{"formula": "4H-SiC", "sg": "P63mc", "case": "Mo on Si's site, 4H polytype, quasi-cubic (k) Si site, charge +2, no free-carrier scattering, 1e20 defects/cm³, averaged over directions", "xc": "r2SCAN + T-matrix and Boltzmann transport", "remark": "this method missed its lab check on dopants that give free carriers; the defect's scattering is probably a little low", "LTC at 300 K with a 20 nm boundary MFP [W/m·K]": 23.9, "LTC at 300 K with a 100 nm boundary MFP [W/m·K]": 47.7, "LTC at 300 K with a 1000 nm boundary MFP [W/m·K]": 79.2}
{"formula": "wurtzite AlN", "sg": "P63mc", "case": "O on N's site, charge +1, no free-carrier scattering, 1e20 defects/cm³, averaged over directions", "xc": "r2SCAN + T-matrix and Boltzmann transport", "remark": "this method missed its lab check on dopants that give free carriers", "lattice thermal conductivity κL at 300 K in the mass-only approximation for defect scattering [W/m·K]": 344}